Calculated properties

AlMo3 in Pm-3n, cubic, point defect P_i, P_P2 = 1 bar, solid solution only, compounds not considered; r2SCAN meta-GGA (remark: not checked against measurements); log10 of the solubility in P atoms per host atom (100 °C): -50.4; log10 of the solubility in P atoms per host atom (400 °C): -29.9; log10 of the solubility in P atoms per host atom (800 °C): -20.3
Ti in P63/mmc, P trapped at a vacancy, vacancies in equilibrium, under 1 bar each of PH3 and H2, if no compound forms; PBEsol on rescaled r2SCAN geometries (remark: not checked against measurements; beyond the dilute limit, so only a formal value); log10 of the solubility in P atoms per host atom (100 °C): 30.2; log10 of the solubility in P atoms per host atom (400 °C): 17.3; log10 of the solubility in P atoms per host atom (800 °C): 11.5
NbSi2 in P6222, hexagonal, point defect P_i, P_P2 = 1 bar, solid solution only, compounds not considered; PBEsol on rescaled r2SCAN geometries (remark: not checked against measurements); log10 of the solubility in P atoms per host atom (100 °C): -30.3; log10 of the solubility in P atoms per host atom (400 °C): -19.2; log10 of the solubility in P atoms per host atom (800 °C): -13.9
Ni in Fm-3m, P trapped at a vacancy, ferromagnetic, vacancies in equilibrium, under 1 bar each of PH3 and H2, if no compound forms; RPBE (remark: not checked against measurements; beyond the dilute limit, so only a formal value); log10 of the solubility in P atoms per host atom (100 °C): 11.9; log10 of the solubility in P atoms per host atom (400 °C): 7.3; log10 of the solubility in P atoms per host atom (800 °C): 5.4
Ni2Si in Pnma, orthorhombic, point defect P_i, P_Si plus the kicked-out Si atom, p_P2 = 1 bar, competing compounds not considered; PBEsol on rescaled r2SCAN geometries (remark: not checked against measurements; the lowest interstitial has a host atom off its site, which may take a high barrier to reach; in the undisturbed crystal it would dissolve less, bind to vacancies more strongly and perhaps move faster); log10 of the solubility in P atoms per host atom (100 °C): -32.5; log10 of the solubility in P atoms per host atom (400 °C): -20.4; log10 of the solubility in P atoms per host atom (800 °C): -14.7
MoSi2 in I4/mmm, interstitial P, under 1 bar of P2, if no compound forms; r2SCAN+rVV10 on rescaled r2SCAN geometries (remark: not checked against measurements); log10 of the solubility in P atoms per host atom (100 °C): -67.3; log10 of the solubility in P atoms per host atom (400 °C): -39.3; log10 of the solubility in P atoms per host atom (800 °C): -26.3
AlTiN2 in I41/amd, tetragonal, point defect P_i, P kicks out one N and occupies its site, PH3 and H2 partial pressures of 1 bar each, neglecting compound formation; RPBE on rescaled r2SCAN geometries (remark: not checked against measurements; the small cell strains the interstitial, raising its energy); log10 of the solubility in P atoms per host atom (100 °C): -94.6; log10 of the solubility in P atoms per host atom (400 °C): -52.2; log10 of the solubility in P atoms per host atom (800 °C): -32.5